Simulation summary

Task: estimate the LDA result for Bi substituting for S (site 2 of 6) in NbWS3Se in P3m1 (1 in 24).
Answer: N(E) within ~0.4 eV of E_F 0.458 states/eV per atom

Task: estimate the MVS result for a ruthenium substitutional on iron (Ru_Fe) (site 1 of 4) in tetragonal Fe7Pt6Pd in P4/mmm (Ru doping level: 14.3%).
Answer: N(E) within ~0.4 eV of E_F 0.670 states/eV per atom, spin polarisation near the Fermi level -38.96 %, M_tot per cell 23.44 μ_B and highest spin magnetic moment among all atomic sites 3.234 μ_B

Task: estimate the TM result for a ruthenium substitutional on aluminum (Ru_Al) in tetragonal Pt3Al in I4/mcm (1 of 8 replaced).
Answer: N(E) within ~0.4 eV of E_F 0.672 states/eV per atom, spin polarisation near the Fermi level 5.61 %, M_tot per cell 3.741 μ_B and highest spin magnetic moment among all atomic sites 1.939 μ_B

Q: What does TPSS give for a manganese substitutional on nickel (Mn_Ni) in tetragonal nickel disilicide in I4/mmm (-0.75% (001) epitaxial strain, dopant fraction 1/8)?
A: The N(E) within ~0.4 eV of E_F is 0.239 states/eV per atom.

Task: estimate the r²SCAN result for Zn substituting for Al in Ru2CoCu4Al in R3m (1 in 4).
Answer: N(E) within ~0.4 eV of E_F 0.574 states/eV per atom, spin polarisation near the Fermi level -10.05 %, M_tot per cell 13.71 μ_B and highest spin magnetic moment among all atomic sites 2.113 μ_B

Q: What does r²SCAN give for hexagonal Fe3AlSi2 in P6/mmm?
A: The N(E) within ~0.4 eV of E_F is 0.435 states/eV per atom, the spin polarisation near the Fermi level is -34.70 %, the highest spin magnetic moment among all atomic sites is 1.771 μ_B and the orbital moment m_orb of the most strongly magnetic element is 0.047 μ_B.

Task: estimate the HSE06 result for a lutetium substitutional on scandium (Lu_Sc) in hexagonal Sc3RuAl3Sn2 in P-62m (1 of 9 replaced).
Answer: N(E) within ~0.4 eV of E_F 0.195 states/eV per atom

Q: What does HSE06 give for a platinum substitutional on silver (Pt_Ag) (site 2 of 2) in monoclinic LaAg4In8 in C2/m (Pt doping level: 25%)?
A: The N(E) within ~0.4 eV of E_F is 0.288 states/eV per atom.

Q: What does SCAN+rVV10 give for tetragonal ScTiP in P4/nmm?
A: The N(E) within ~0.4 eV of E_F is 0.743 states/eV per atom.

Q: What does BLYP give for Sc10C2NCl15 in P1?
A: The N(E) within ~0.4 eV of E_F is 0.394 states/eV per atom.

Task: estimate the PBEsol+U result for a neutral oxygen vacancy defect (Vac_O) in fluorite americium dioxide (24-site supercell) (remark: doubtful).
Answer: N(E) within ~0.4 eV of E_F 0.483 states/eV per atom and spin polarisation near the Fermi level 99.99 %

Q: What does GGA-PBEsol give for a neutral Ca vacancy (next to 9 Ca and 3 La) in Ca3La2 in R-3m (35-atom cell)?
A: The N(E) within ~0.4 eV of E_F is 1.407 states/eV per atom.

Q: What does HSE12 give for a tungsten substitutional on tantalum (W_Ta) in cubic TaRu3B in Pm-3m (1 of 8 replaced)?
A: The N(E) within ~0.4 eV of E_F is 0.183 states/eV per atom.

Task: estimate the HSE06 result for a lead substitutional on iridium (Pb_Ir) in tetragonal LaIrSiN in P4/nmm (1 of 8 replaced).
Answer: N(E) within ~0.4 eV of E_F 0.265 states/eV per atom

Q: What does HSE06 give for a germanium substitutional on silicon (Ge_Si) (6-fold site) in rhombohedral Ni3Si4 in R-3m (1 of 16 replaced)?
A: The N(E) within ~0.4 eV of E_F is 0.242 states/eV per atom.

Q: What does TASK give for orthorhombic Ni5Al3 in Cmmm?
A: The N(E) within ~0.4 eV of E_F is 0.416 states/eV per atom.